First-principles data

TeZn in P63mc, no. 186, uniaxially strained by -0.75% along [11-20] by MACE-MPA-0 (machine-learned potential) -> E_strained − E_unstrained 0.301 meV atom⁻¹, uniaxial stress (tension positive) -0.433 GPa
NiPtSi2 in Pmc21, no. 26, (100) in-plane biaxial strain of +1.5% by GGA-PBE -> cell length a 3.415 angstrom, b-axis lattice constant 5.950 angstrom, length of lattice vector c 5.491 angstrom, ρ_calc 9.227 g cm⁻³, average nearest-neighbor distance ⟨dNN⟩ 2.348 angstrom, shortest bond length from Si to its first coordination sphere 2.323 angstrom
BaCrMnO4 in Pmn21, no. 31 by PBE+U -> volume 14 Å³/atom
Br3Cs2I3Sn in Fmm2, no. 42 by GGA-PBEsol (remark: doubtful: the gap is so narrow that the bands may be inverted) -> electron band mass 0.23 m_e